Simulation summary

Formula	Case	Theory	Remark	Result
amorphous InGaZnO$_{4}$ generated with a cooling rate of 270 K/ps	O atom (bonded to 2 In and 1 Ga at 1.86 to 2.13 Å), defect-free, melt-quenched sample 3	HSE06 on r2SCAN geometries	such values missed their lab check; a learned potential made the glass	¹⁷O C_Q 4.89 MHz
a-SiO$_{2}$ (4.1 OH/nm²)	etch step (*O)3SiF + HBr(g) → (*O)2SiBrF + *OH (HBr breaking the Si-O back bond), attack on the 1.63 Å bond of the Si with pre-reaction bonds to F (1.56 Å) and O (1.61, 1.62, 1.63 Å), in a cell of 1.45 nm²	HSE06-D3(BJ)//r2SCAN+rVV10 with a CCSD(T) cluster correction	r2SCAN+rVV10 missed its lab check on barriers; one patch of a glass that a learned potential made; one site of one small amorphous model; the surface is metastable, as it has a lower form	activation barrier relative to the adsorbed reactants 1.49 eV; E(TS) − E(separated reactants) 0.92 eV; reverse activation energy 1.70 eV